DFT results

| Crystal | Symmetry | Theory | Surface energy [J m⁻²] |
|---|---|---|---|
| ThTa2O7(100) surface | C2/m, #12 | DFT (r2SCAN) | 0.94 |